DFT results

r²SCAN+rVV10 predicts that AlSr₂NaP₃ [C2/m] has a shear modulus G of 34 GPa and a Young's modulus of elasticity of 83 GPa. hybrid DFT (HSE06) predicts that Ba4ZrO6 [R-3c] has a computed bandgap of 4.59 eV. hybrid DFT (HSE06) gives rock-salt ScAs [Fm-3m] (temperature: 300, grain: 20) a relative weight of the four-phonon channel in the scattering of phonons that carry heat, from HSE06-based Boltzmann transport at 300 K of 13.5 % and a mean free path above which phonons carry half of the heat at 300 K (Boltzmann transport, HSE06) of 44.3 nm. r²SCAN+U gives Ni₂BaF₆(101̄1) [P3̄1m] a surface formation energy of 0.52 J/m^2. DFT (r2SCAN) gives Sc₃SbTe₃ [I4₁32] a cell volume per atom of 29.0 Å³ per atom. ensemble Monte Carlo (on r²SCAN's valleys corrected by HSE06) gives Ag2ZnSiS4 [Pc] a (v_peak − v_d(2E_peak))/v_peak for electrons of 37 %, a maximum electron drift velocity of 1.75 10⁷ cm/s, a field strength at which the electron drift velocity rises to 90% of its maximum of 54 kV/cm, a longitudinal electron mobility (∥ E, Monte Carlo) of 380 cm2/V·s, a field E_p at the maximum of the electron velocity-field characteristic of 72 kV/cm and an average electron energy at 100 kV/cm of 0.569 eV. r²SCAN+U predicts that Ti₃Mn₂O₈ [C2/m] has a largest site-resolved magnetic moment of 4.22 μ_B, a magnetisation μ_0M of 0.00 T and a ferromagnetic stabilization energy relative to the lowest competing magnetic order of -2 meV per magnetic atom. DFT (r2SCAN) predicts that Cu₂BaTe₂(210) [Pnma] (remark: may be polar) has a surface formation energy of 0.40 J/m^2.